cubic BN, Ag_B defect; r2SCAN meta-GGA (remark: the spin is unsure; this charge state isn't settled); m_loc(Ag), q = 0, PAW-sphere projection 0.52 μ_B